{"compound": "Fe2Pd3Pt", "space_group": "No. 65", "method": "r2SCAN", "resistivity times mean free path along worst axis [×10⁻¹⁶ Ω m²]": 12.6, "spin polarisation of current [%]": 51}
{"compound": "NbCoNiRh", "space_group": "No. 47", "method": "r2SCAN", "bulk modulus [GPa]": 236}
{"compound": "Sc5Ru4Rh", "space_group": "No. 123", "method": "r2SCAN", "nearest neighbours (Sc–Ru) [Å]": 2.74, "nearest neighbours (Sc–Rh) [Å]": 2.79}
{"compound": "Sc3CuN", "space_group": "No. 74", "method": "r2SCAN", "remark": "metallic, and in good metals electrons carry most of the heat", "bulk over shear modulus": 1.75, "longitudinal sound speed [km/s]": 6.91, "transverse sound speed [km/s]": 3.94, "mean sound speed [km/s]": 4.37, "Debye temperature [K]": 514, "minimum lattice thermal conductivity [W/(m K)]": 1.3}
{"compound": "SrTaF6", "space_group": "R-3m", "method": "r2SCAN", "nearest neighbours (Ta–F) [Å]": 1.98, "nearest neighbours (Sr–F) [Å]": 2.41}
{"compound": "CoPt3Te8", "space_group": "No. 12", "method": "r²SCAN+rVV10", "unscreened plasma energy of free electrons [eV]": 3.44, "least unscreened plasma energy over polarisations [eV]": 2.93, "lowest plasmon [eV]": 19.02, "sunlight absorbed by an opaque piece [%]": 42, "daylight through a 10 nm film [%]": 18, "width of hyperbolic range [eV]": 0.00}
{"compound": "EuThAs2", "space_group": "R-3m", "method": "r²SCAN+rVV10", "calculated band gap with spin-orbit coupling [eV]": 0.00}
{"compound": "Sc4Ni2RhZn", "space_group": "No. 166", "method": "r2SCAN", "bulk modulus [GPa]": 112}